Computed values

Crystal, System, Theory, Remark, Result
a-Ta₂O₅ (4.7 OH/nm²), "reaction O-H* + Ru(tmm)(CO)3 → O-Ru(CO)3(tmm·H)* (Ru(tmm)(CO)3 = tricarbonyl(trimethylenemethane)ruthenium) at a full inhibitor layer of butanethiol (bound by BuSH + OH* → C4H9S* + H2O; 3.1 per nm²), 1.27 nm² surface unit cell", r2SCAN+rVV10, not checked against measurements; one patch of a glass that a learned potential made; the slab has a lower form, "ΔE‡ relative to the separated reactants 0.95 eV; activation barrier from the adsorbed state 1.64 eV; inhibitor-induced shift in transition-state energy (inhibited minus uninhibited surface, each at its best site) 0.69 eV; ΔE_rxn (separated reactants → adsorbed products) -0.59 eV"
a-SiO₂ (4.1 OH/nm²), "reaction [C4H9O3P]H* + Hf(OtBu)4 → [C4H9O3P]Hf(OtBu)3* + tBuOH (Hf(OtBu)4 = tetrakis(tert-butoxo)hafnium) at a full inhibitor layer of butylphosphonic acid (bound by BuPO3H2 + OH* → PC4H10O3* + H2O; 3.4 per nm²), 1.45 nm² surface unit cell", ωB97M-V//r2SCAN+rVV10, not checked against measurements; one patch of a glass that a learned potential made; the slab has a lower form; the top may be a constrained point on the way into the layer, ΔE‡ relative to the separated reactants -1.03 eV
a-Al₂O₃ (7.2 OH/nm²), "reaction O-H* + MoO2Cl2 → O-MoO2Cl* + HCl at a full inhibitor layer of chlorotrimethylsilane (bound by SiMe3Cl + H* → SiC3H9* + HCl; 2.7 per nm²), less one molecule per cell,, 1.11 nm² surface unit cell", ωB97M-V//r2SCAN+rVV10, not checked against measurements; one patch of a glass that a learned potential made; the slab has a lower form, ΔE‡ relative to the separated reactants 0.01 eV; activation barrier from the adsorbed state 1.19 eV; ΔE_rxn (separated reactants → adsorbed products) -0.71 eV; net reaction energy with reactants and products at infinite separation -0.34 eV
fluorosilicate glass (SiOF) with 7 atomic percent fluorine (model composition Si₃₆F₈O₆₈), "reaction Si-F + HBr → Si-Br + HF of one molecule with one Si-F bond, attack at Si bearing 1 F and 3 O, leaving F attached to 1 Si, at one 1.58 Å bond selected for a low-energy TS", rev-vdW-DF2 on r2SCAN+rVV10 geometries, "barely checked against measurements; the glass is a bond-switching model; probably about 0.2 eV too low, to judge by coupled cluster on molecules", transition-state energy relative to the gas-phase molecule and pristine glass 1.30 eV; reaction barrier measured from the molecule's most stable state beside the bond 1.71 eV
silicon-rich hydrogenated amorphous silicon nitride (SiN:H) with 13% H (modelled as Si52N56H16), "reaction Si-Si + H2O → Si-OH + H-Si of one molecule with one Si-Si bond, at one 2.6 Å bond picked for a low transition state, with the attacked Si bonded to 2 N and 2 Si, and the leaving Si to 1 N and 3 Si at angles of 109°, 112° and 126° to the bond", rev-vdW-DF2 on r2SCAN+rVV10 geometries, "barely checked against measurements; the glass is a bond-switching model; probably about 0.2 eV too low, to judge by coupled cluster on molecules", transition-state energy relative to the gas-phase molecule and pristine glass 0.29 eV; reaction barrier measured from the molecule's most stable state beside the bond 0.96 eV
"OH-covered Cu₂O(100) (5.6 bridging OH per nm²), a model for native Cu oxide", "reaction Ru(tmm)(CO)3 → Ru(tmm)(CO)2* + CO (Ru(tmm)(CO)3 = tricarbonyl(trimethylenemethane)ruthenium) at a full inhibitor layer of (dimethylamino)trimethylsilane (bound by SiMe3(NMe2) + H* → SiC3H9* + C2H7N; 2.8 per nm²), less one molecule per cell,, 1.43 nm² surface unit cell", optB88-vdW//r2SCAN+rVV10, not checked against measurements, "ΔE‡ relative to the separated reactants 1.08 eV; activation barrier from the adsorbed state 1.98 eV; inhibitor-induced shift in transition-state energy (inhibited minus uninhibited surface, each at its best site) 0.42 eV; ΔE_rxn (separated reactants → adsorbed products) 0.84 eV; net reaction energy with reactants and products at infinite separation 0.80 eV"
"β-Si₃N₄(0001) surface with OH and NH densities of 6.0 and 6.0 nm⁻², respectively", "reaction N-H* + Hf(NMe2)4 → N-Hf(NMe2)3* + HNMe2 (Hf(NMe2)4 = tetrakis(dimethylamido)hafnium) at a full inhibitor layer of (dimethylamino)trimethylsilane (bound by SiMe3(NMe2) + H* → SiC3H9* + C2H7N; 2.0 per nm²), 1.50 nm² surface unit cell", r2SCAN+rVV10, "not checked against measurements; from a constrained structure, not a true saddle; the slab has a lower form", "ΔE‡ relative to the separated reactants 5.12 eV; activation barrier from the adsorbed state 5.68 eV; inhibitor-induced shift in transition-state energy (inhibited minus uninhibited surface, each at its best site) 5.47 eV"
bare Ru(0001) surface, "reaction [C6H15O3Si]* + HfCp(NMe2)3 → NMe2* + [C6H15O3Si]Hf(C5H5)(NMe2)2* (HfCp(NMe2)3 = (cyclopentadienyl)tris(dimethylamido)hafnium) at a full inhibitor layer of trimethoxy(propyl)silane (bound by Si(nPr)(OMe)3 → SiC6H15O3* + ½ H2; 1.9 per nm²), 1.57 nm² surface unit cell", optB88-vdW//r2SCAN+rVV10, not checked against measurements; an unconfirmed saddle, ΔE‡ relative to the separated reactants 1.68 eV; activation barrier from the adsorbed state 2.66 eV